Calculated properties

Compound & Case & Theory & Remark & Segregation energy at the preferred site with respect to the substitutional position in bulk Cu (negative = exothermic) [eV] \\
\hline
aluminum at the [1-10] tilt Σ11 (332) symmetric coincidence-site-lattice grain boundary in FCC Cu & one impurity atom per 1.20 nm² & DFT (r2SCAN) & this method missed its lab check & -0.12 \\